Sn substituting for Pt in HfPtSi (Pnma) (1 in 8) was studied in HSE06, where its theoretical gap between the highest occupied and lowest unoccupied levels equals 0.000 eV.